Simulation summary

revTPSS gives trigonal Al3In3PAs5 (P3m1) a reciprocal of the direction-averaged inverse hole effective mass of 0.195 m0.
rev-vdW-DF2 predicts that 1T-HfSe2 (P-3m1) (-2.4% [11-20] uniaxial strain) (remark: without LO-TO splitting) has a maximum zone-center phonon frequency (no LO-TO splitting) of 219 1/cm.